When CrAlGe (Fdd2) is calculated with DFT (r2SCAN), the mean atomic volume is 14.7 Å3/atom.

When Th2Be2C (R-3m) is calculated with DFT (r2SCAN), the G-modulus is 30.7 GPa and the Young's modulus E is 83 GPa.

When KFeS2 (C2/c) is calculated with DFT (PBE), the density ρ is 2.36 g/cm3 and the cohesive energy of the solid is 3.60 eV/atom. When it is measured, the density is 2.563 g/cm³.

When NaTlCr2O4 (C2/m) is calculated with DFT (PBE), the largest atomic magnetic moment is 2.38 μB, the volume magnetization μ_0M is 0.00 T and the energy change from FM to the most stable non-FM ordering is -19 meV per magnetic atom.

We ran DFT (r2SCAN) on K2Li2PdH4 (I4/mmm) and found that its computed minimum direct band gap is 1.73 eV.

When Cs2NaTlF6 (Fm-3m) is calculated with DFT (r2SCAN), the mean atomic volume is 18.2 Å3/atom.

We ran DFT (r2SCAN) on CaBi3 (I4/mmm) and found that its net magnetization is 0.00 μB per atom.

We ran r2SCAN+U on FeMoTeO6 (P21212) and found that its mean atomic volume is 13.4 Å3/atom.

When Hf4IrPt3Si4 (Pm) (no spin) is calculated with DFT (r2SCAN), the density ρ is 13.95 g/cm3, the cohesive energy of the solid is 6.85 eV/atom and the N(E_F) is 0.373 per eV per atom.

We ran r2SCAN+D4 on spinel Y2CdS4 (Fd-3m) and found that its mean atomic volume is 25.2 Å3/atom.

We ran r2SCAN+U on Li2CrCl4 (C2/c) and found that its computed E_g is 1.68 eV.

When Cs3Hg13 (Fm-3m) is calculated with DFT (r2SCAN), the ΔE_f is -0.14 eV/atom.

We ran r2SCAN+rVV10 on Ac2NCl3 (Ibam) and found that its net magnetization is 0.00 μB per atom.

We ran DFT (r2SCAN) on Sr2AsF (Pmmn) and found that its net magnetization is 0.00 μB per atom.

We ran DFT (r2SCAN) on RbSbO2 (C2/c) and found that its net magnetization is 0.00 μB per atom.

When LiB12C2 (Pm) is calculated with DFT (r2SCAN), the density ρ is 2.30 g/cm3, the decomposition energy (negative if stable) is 95 meV/atom, the cohesive energy of the solid is 6.18 eV/atom and the N(E_F) is 0.24 per eV per atom.